{"formula": "wurtzite GaN", "sg": "P63mc", "case": "interstitial Fe, charge +2, spin 2, about Cs symmetry, nucleus: Ga with 4 N at 1.89 to 2.06 Å and 1 Fe at 2.52 Å, 2.52 Å from the atom with the most spin, mean of 2 alike", "xc": "HSE06", "remark": "the isotropic part lacks core polarization", "isotropic hyperfine parameter a(⁶⁹Ga) [MHz]": -9.76, "axial hyperfine coupling constant b of ⁶⁹Ga (with A∥ = a + 2b) [MHz]": 0.64}